Simulation summary

potassium magnesium nickel fluoride (K3MgNi2F9) (No. 123) by PBE+U -> calculated gap between filled and empty bands at the mesh's k-points, which can be wider than the band gap (0 if under 0.1 eV) 4.70 eV
L10 MnGa (No. 123), at 9 GPa by DFT (PBE) -> volume 13 Å³ per atom
6H-carborundum, +2.4% biaxial strain in the (11-20) plane, other dimensions held by GFN1-xTB (tight binding) -> calculated smallest direct gap 2.930 eV [measured: unstrained SiC (cubic, F-43m): smallest direct gap 6.0 eV (300 K)]
niobium palladium phosphide (Nb4Pd3P8) (No. 115) by BLYP -> density of states within about 0.4 eV of the Fermi level 0.418 states/eV per atom